monoclinic C2S5SeTl4 in C2
functional: LAK
remark: doubtful: it includes the strain energy of another functional's geometry
energy of mixing ΔE_mix (reference states: Tl2CS3 and Tl2CSe3, both in space group C2/c): -1.362 meV/atom

monoclinic CSSe2Tl2 in Cc
functional: revPBE0
remark: doubtful: it includes the strain energy of another functional's geometry
energy of mixing ΔE_mix (reference states: Tl2CS3 and Tl2CSe3, both in space group C2/c): -4.583 meV/atom